Computed values

According to HSE06, an As dangling bond backed by one each of As, Ga and In, with a SH group added, near the interface of Al2O3 on As-terminated In0.5Ga0.5As(001) (interface 1 (Al2O3 on the upper As-terminated In0.5Ga0.5As(001) face), 0.9 Å into the In0.5Ga0.5As) (remark: one site in one model; the passivant doesn't stay bonded at the defect; the defect moves or rebonds away from this site) has a net spin moment (charge state -2) of 0.00 μB.
According to PBE0-D3(BJ)//ωB97X-D3(BJ), gaseous Mn(SiH3)(CO)5 (name: pentacarbonyl(silyl)manganese) (remark: not checked against measurements) has an adiabatic electron affinity of 0.84 eV and an anion vertical detachment energy of 2.39 eV.
According to DD-RSH-CAM, the point defect K_Hf in hafnon (HfSiO4) has an emission width at 300 K (electron capture at charge -2) of 0.90 eV.
At the HSE06 level, the Sc_Al-Y_Al complex in AlN (charge -1, spin 1/2, about C1 symmetry, nucleus: Al with 4 N at 1.83 to 1.91 Å, 3.13 Å from the atom with the most spin) (remark: the isotropic part lacks core polarization) shows an isotropic ²⁷Al hyperfine coupling a of 19.7 MHz and an axial ²⁷Al hyperfine coupling b (A∥ = a + 2b) of 0.90 MHz.
At the DD-RSH-CAM level, the point defect Pb_Sc in ordered Sc0.125Al0.875N (space group No. 8) (ordered alloy) (remark: this method missed its lab check) shows a highest stable charge of 1 e and a lowest stable charge of -1 e.
According to ωB97M-V/C-PCM//B3LYP-D4, the breaking of the Si-C bond by H2O attack on Si(OH)3-CH3 (a molecular model of low-k organosilicate) in aqueous media (1 extra explicit H2O, pure water, direct path, no adduct) (remark: this method missed its lab check; the change with temperature is unreliable) has a log10 of the Eyring rate per bond in s⁻¹ (80 °C, in pure water) of -18.9 and a log10 of the Eyring rate per bond in s⁻¹ (160 °C, in pure water) of -14.4.
According to r2SCAN+rVV10, a loss peak (mostly the N-H stretch of weakly hydrogen-bonded NH bonded to two Si) in the infrared difference spectrum (after less before, reacting groups only, field normal to the surface, 20 cm-1 line width) of the step N-H* + N-HfCl3* → (N)2HfCl2* + HCl (earlier: HfCl4 binds at N-H and loses Cl as HCl) on β-Si3N4(0001) with 6.0 NH2 and 6.0 NH per nm² (1.5 nm² cell) (remark: such values missed their lab check in r2SCAN+rVV10; the product may have lower forms) has a harmonic wavenumber of 3493 cm-1.
According to r2SCAN molecular dynamics, one impact of a neutral 25 eV Ar atom on Si0.5Ge0.5(100)-(2×1), with one H on each dimer atom (incident along the normal, aimed at a point 0.1 Å from the highest Si atom, on a line that passes 0.50 Å from H 1.4 Å above the top and 0.10 Å from Si at the top, slab at 0 K) (remark: one trajectory, not a mean) has a greatest depth of the Ar (below the host's highest atom, negative above it) of -0.69 Å, a closest approach of the projectile to any Ge atom of 2.65 Å, a closest approach of the projectile to any H atom of 1.70 Å, a closest approach of the projectile to any Si atom of 1.59 Å, a greatest recoil energy of any of the slab's Si atoms of 14.56 eV and a greatest recoil energy of any of the slab's Ge atoms of 4.66 eV.
At the PBEsol on HSE06 geometries level, interstitial H (charge +1; 0.2 Å into the amorphous SiO2 from the interface at the C face (000-1) of 4H-SiC; nearest its centre are H at 0.0 Å, N at 1.0 Å and Si at 2.4 Å) in a stack of nitrided SiO2 layer on the basal faces of 4H-SiC (remark: atoms' shifts narrowly missed their lab check; one small model of the interface) shows an initial-state O 1s binding-energy shift caused by the defect (one atom 3.5 Å from the defect's centre) of 0.40 eV and an initial-state Si 2p binding-energy shift caused by the defect (one atom 3.5 Å from the defect's centre) of 0.47 eV.
According to HSE06//r2SCAN+rVV10, amorphous Al2O3 with OH (rearranged, 1.8 HF adsorbed per nm²) (simulation cell with a 1.11 nm² cross-section parallel to the surface) (remark: a rebuilt layer, which a real surface needn't reach; one patch of a glass that a learned potential made) has a shift of the vacuum level from the unmodified surface (against the potential deep in the slab) of 0.46 eV.
According to optB86b-vdW, a single SnSe2 sheet placed on a single polar sheet of CuBiP2Se6 (√3×√3 overlayer rotated by 30° on a 1×1 polar layer strained to match it, the polar layer's out-of-plane polarization pointing away from SnSe2, which sits on the face lacking Cu) (remark: not checked against measurements) has a valence band maximum relative to the vacuum above of -6.089 eV and a conduction band minimum relative to the vacuum above of -5.324 eV.
According to HSE06, the Mg_Si-P_C complex in 4H-SiC (4H polytype, charge +1, spin 1, on the quasi-cubic site of C and the quasi-cubic site of Si, about Cs symmetry, nucleus: C with 3 Si at 1.85 to 1.89 Å and 1 Mg at 2.11 Å, with the most spin, mean of 2 alike) has a principal ¹³C hyperfine value (smallest in size) of 0.53 MHz, a principal ¹³C hyperfine value (middle in size) of -1.08 MHz, a principal ¹³C hyperfine value (largest in size) of 79.0 MHz and a core-polarization part of the isotropic ¹³C hyperfine coupling of -31.2 MHz.
According to PBEsol on r2SCAN+rVV10 geometries, a PbZr0.5Ti0.5O3(001) thin-film capacitor (polar tetragonal P4mm phase) with Ni-terminated NiAl(001) electrodes at zero bias (short circuit) (17 cation planes thick, ending in (Zr,Ti)O2, ordered alloy, CsCl-type NiAl strained to fit the film, abrupt single-domain model) (remark: the same calculation in HSE06 missed its lab check; carriers spilled into the film in r2SCAN+rVV10, so barriers and fields reflect a pinned band edge, not the interface) has an electron barrier (interface that the polarization points away from) of 1.07 eV, an electron barrier (interface that the polarization points toward) of -0.17 eV, a hole barrier (interface that the polarization points away from) of 1.35 eV and a hole barrier (interface that the polarization points toward) of 2.58 eV.
According to CCSD(T)//ωB97X-D3(BJ), the gas-phase ion-pair formation e⁻ + CuCl(py) → CuCl⁻ + pyridine⁺ + e⁻ (py: pyridine) (remark: not checked against measurements) has a thermochemical threshold energy at 0 K of 10.02 eV.
At the r2SCAN+rVV10 on rev-vdW-DF2 geometries level, an ordered monolayer of the thiol C12H26S (R-SH → RS* + ½ H2, R = dodecyl) on bare (110)-oriented RuAl surface (molecules packed at 3.99 per nm², 1 to a cell) (remark: not checked against measurements; r2SCAN+rVV10's magnetism here may be an artefact) shows a reaction energy per molecule (from the uncoated surface and the gas, negative if favourable) of -3.27 eV and a work function of the uncoated surface of 4.81 eV.
At the r2SCAN on r2SCAN+rVV10 geometries level, a surface Si atom (bonded to 4 Ni and Si, and to N of the adsorbate; 0.2 Å above the adsorbate-free surface's top heavy atom) beside reacted SiMe3(NHSiMe3) (split into C3H9Si (on Si) and C3H10NSi (on Si)) on bare NiSi(010), in the setting Pnma, whose b is the shortest axis (coverage 0.44 per nm²) (remark: the thin slab distorts; the surface is metastable, as it has a lower form; other products may be lower) shows a Bader charge of Si (ground state) of 1.07 e and a Bader charge of Si (with the core hole, counting its charge) of 0.38 e.
According to r2SCAN, Mo substituting for Si at the coincidence interface of tetragonal MoSi2(110) with O-terminated α-quartz SiO2(0001) (antisite on the most open Si site, interfacial coverage 1 atom / 1.59 nm², surface cells matched 9:7, rotation 19°, SiO2 strained 4.4% and 4%) (remark: not checked against measurements; an idealized interface, with no sites tried inside the SiO2; the partner has distorted) has a segregation energy from a substitutional site in bulk MoSi2 (negative if bound) of -1.82 eV.
At the PBE0-D3(BJ)/SMD//B3LYP-D4 level, Si-O bond breaking by HF2⁻(aq) in SiO2 modeled as a Si(OSiH3)F2-OSiH3 cluster (1 explicit waters beyond the reactants, c(etchant) = 1 mol/L, associative) (remark: this method missed its lab check; the change with temperature is unreliable; with so few waters the barrier may be far off) shows a log10 of the Eyring rate per bond in s⁻¹ (80 °C, 1 mol/L of etchant) of 3.9.
At the ωB97M-V//r2SCAN+rVV10 level, the reaction Y(Me2amd)3* → Y vacancy + Y(Me2amd)3(g) (Me2amd = N,N'-dimethylacetamidinate) at a top Y atom (originally bonded to 8 F) on YF3(010) (simulation cell with a 1.66 nm² cross-section parallel to the surface) (remark: not checked against measurements; a state may be metastable) shows a desorption energy of the etch product of 3.74 eV.
At the RPBE//r2SCAN+rVV10 level, the reaction Ga(dmae)3* + 3 H* (on O) → Ga vacancy holding 3 H + Ga(dmae)3(g) (dmae = 2-dimethylaminoethoxide) at a top Ga atom (originally bonded to 3 O) on bare β-Ga2O3(010) (1.37 nm² cell) (remark: not checked against measurements; a state may be metastable; crowded by its periodic images; the surface is metastable, as it has a lower form) shows a desorption energy of the etch product of 0.06 eV.
According to DD-PBE0 on HSE06 geometries, the Si_Ga-V_P complex in GaP (charge +1, spin 1/2, about Cs symmetry, nucleus: P with 4 Ga at 2.35 to 2.38 Å, 5.89 Å from the atom with the most spin, mean of 2 alike) (remark: this charge is never the stable one) has a net spin on the atom (in its Voronoi cell) of 0.042 electrons.
At the r2SCAN level, O-deficient site (V_O) with 2 H added, close to the a-HfO2/a-InGa3Zn2O8 interface (distance from interface 1 into the amorphous InGa3Zn2O8: 0.7 Å) (remark: one site in one model; shallow levels aren't counted; the passivant doesn't stay bonded at the defect; includes a wider rearrangement of the stack) shows a stable charge across the gap of amorphous InGa3Zn2O8 of 4 e.
According to r2SCAN, Sn at the Σ3 (111)[1-10] symmetric tilt grain boundary in bcc W (substituting for W, 2.87 solute atoms per nm²) has a shortest Sn-W distance of 2.91 Å, a Bader charge of the Sn solute of 0.03 e and an expansion normal to the boundary, relative to the clean one of 0.09 Å.
According to r2SCAN, WSi2 (space group I4/mmm) (C11b structure, in biaxial tension in (001), equal strains in the plane, free along its normal) (remark: past the first instability in r2SCAN) has a stiffness of the softest long-wavelength acoustic wave (at 12% biaxial strain) of 70.3 GPa.
At the rev-vdW-DF2 level, an ordered monolayer of the alcohol C18H38O (R-OH → RO* + ½ H2, R = octadecyl) on bare Ir(111) surface (molecules packed at 4.49 per nm², 2 to a cell) (remark: this kind of calculation missed its lab check; such changes were mostly too negative) shows a change in work function on coating of -1.72 eV.
According to ωB97X-D3(BJ), RhClI2 + HI → RhI3 + HCl (gas-phase protonolysis) (remark: a ground state's spin is unsure) has a Rh-Cl distance (reacting bond in the first reactant) of 2.16 Å, a Rh-Cl Mayer bond order (reacting bond in the first reactant) of 1.10 and a Hirshfeld charge on the Rh in the first reactant of 0.32 e.
At the collision-limit rate theory on ωB97M-V//ωB97X-D3(BJ) level, the reaction of Sc(N(CH3)2)3 with Al(CH3)3 in the gas phase to give Sc(N(CH3)2)2(CH3) and Al(N(CH3)2)(CH3)2 (remark: not checked against measurements; no saddle was found, and the real rate may be far lower; the pair may be trapped as a complex) shows a log10 of an upper bound on the reaction probability per collision (100 °C, high-pressure limit) of -1.5, a log10 of an upper bound on the reaction probability per collision (200 °C, high-pressure limit) of -1.1, a log10 of an upper bound on the reaction probability per collision (300 °C, high-pressure limit) of -0.8 and a log10 of an upper bound on the reaction probability per collision (400 °C, high-pressure limit) of -0.6.
According to harmonic transition-state theory on optB88-vdW//rev-vdW-DF2, the reaction Ni(CH2CHCH2)(Cp)* → Ni(cyclo[CCHCHCHCH])(CH2CHCH2)* + H* on Al/Ni-terminated NiAl(110) precovered with 22.4 Ni per nm² (0.94 nm² cell) (remark: the same calculation in rev-vdW-DF2 missed its lab check on clean surfaces' barriers; the barrier may be too high, as the path starts above the reactants' lowest state; only an estimate, as no saddle converged; may be too fast, as any rise to the separated fragments isn't counted) has a log10 of the reaction probability per collision from the gas (300 °C) of 0.0.
According to PBE0-D3(BJ)//ωB97X-D3(BJ), the gas-phase ion-pair formation e⁻ + ScCl3(PMe3) → ScCl2(PMe3)⁺ + Cl⁻ + e⁻ (remark: not checked against measurements) has a thermochemical threshold energy at 0 K of 7.57 eV.
At the PBEsol ΔSCF on r2SCAN+rVV10 geometries level, an O atom (bonded to H and C; donating an H bond to F) of intact adsorbed EtCOOH on monoclinic HfO2(-111) fluorinated to 18.3 F atoms/nm² (surface concentration Γ = 0.76 nm⁻²) (remark: its lab check passed, but had no case like this; the surface is metastable, as it has a lower form; a bond of the surface opens) shows a core-level O 1s binding energy (from the vacuum level of the adsorbate-free surface, calibrated to one measured line) of 540.32 eV and a core-level O 1s binding-energy shift (relative to the substrate's own line) of 2.49 eV.
According to harmonic transition-state theory on r2SCAN+rVV10//rev-vdW-DF2, the reaction AlI3* → AlI2* + I* on Al/Sc-terminated Al3Sc(111) precovered with 16.4 Al per nm² (1.16 nm² cell) (remark: the same calculation in rev-vdW-DF2 missed its lab check on clean surfaces' barriers; the surface itself rearranges; counts from the reactant's rearranged layer; may be too fast, as any rise to the separated fragments isn't counted) has a log10 of the reaction probability per collision from the gas (300 °C) of 0.0.
At the PBEsol at r2SCAN's lattice level, the point defect B_Mg in MgO (charge state +1, C_3v symmetry) shows a mean distance from B to 3 O neighbours (for the defect's B) of 1.414 Å.